r2SCAN predicts that Tl4Al3Ge3O12Cl (space group P63) has a mass density of 5.41 g/cm3, an E$_{hull}$ (compound itself excluded from the hull) of 61 meV atom⁻¹ and a cohesion energy of 4.89 eV per atom.